Simulation summary

diamond cubic elemental silicon, platinum interstitial, neutral charge state
functional: DFT-r2SCAN
distance between Pt and its 6 nearest Si neighbours: 2.40 Å

O-site F dopant in amorphous InGaZnO (In/Ga/Zn = 10/1/1), O site originally coordinated by Zn (2.03 Å) and three In (2.13, 2.16 and 2.37 Å)
functional: HSE06 (relaxed in HSE06)
remark: a learned potential made the glass; not checked against measurements; one site in one model
energy of reaction of ½F2 with the oxygen vacancy of charge 0 to give a filled site of charge +1 (Fermi level at the bottom of the conduction band, negative if energetically favourable): -4.22 eV
energy of reaction of ½F2 with the oxygen vacancy of charge +2 to give a filled site of charge +1 (Fermi level at the bottom of the conduction band, negative if energetically favourable): -3.76 eV

gaseous WO(NH2)⁻, triplet, anion of: amidooxotungsten
functional: ωB97X-D3(BJ)
remark: a ground state's spin is unsure
zero-point energy: 0.704 eV
lowest harmonic frequency: 145 cm⁻¹
highest vibrational frequency in the harmonic approximation: 3670 cm⁻¹

defect complex of an oxygen vacancy and an added nitrogen atom near the a-HfO2/a-InGa3Zn2O8 heterointerface, depth in a-InGa3Zn2O8 = 0.7 Å, relative to interface 1
functional: HISS
remark: one site in one model; a metastable level in HSE06; the glass itself may hold the carrier; includes a wider rearrangement of the stack; the same calculation in HSE06 missed its lab check
trap energy E_T − E_V for the +1/0 transition, with respect to the a-InGa3Zn2O8 valence band: 3.46 eV